First-principles data

| Formula | Symmetry | Functional | Magnetic moment per atom [μ_B/atom] |
|---|---|---|---|
| K2WBr6 | Fm-3m | DFT-PBE | 0.22 |
| Na2(ClO4)F | Ima2 | DFT-r2SCAN | 0.00 |
| rhombohedral NaSbBr₆ | R3̄, no. 148 | DFT-r2SCAN | 0.00 |
| monoclinic Li₄NiSbO₆ | C2, no. 5 | r²SCAN+U | 0.00 |
| cubic ScZrFe₄ | F4̄3m, no. 216 | DFT-r2SCAN | 1.16 |
| hexagonal TiWP₂ | P6̄m2, no. 187 | DFT-PBE | 0.00 |
| cubic MgMn₃C₄ | P4̄3m, no. 215 | DFT-r2SCAN | 0.80 |
| KPt5Si3 | Cmcm | DFT-r2SCAN | 0.00 |
| monoclinic NaGeAsO₅ | C2/c, no. 15 | DFT-r2SCAN | 0.00 |
| Ta3W5B7 | Amm2 | DFT-r2SCAN | 0.00 |
| orthorhombic Th₂Mn₂I | Cmcm, no. 63 | DFT-r2SCAN | 0.00 |
| orthorhombic YZrO₂N | Pnma, no. 62 | DFT-r2SCAN | 0.00 |
| K4H3(BH4) | R3m | r²SCAN+rVV10 | 0.00 |
| orthorhombic SOF₂ | Pnma, no. 62 | r²SCAN+D4 | 0.00 |
| AgSe2Br6 | P-1 | r²SCAN+rVV10 | 0.00 |
| cubic Ni₈FeS₈ | Fm3̄m, no. 225 | DFT-r2SCAN | 0.00 |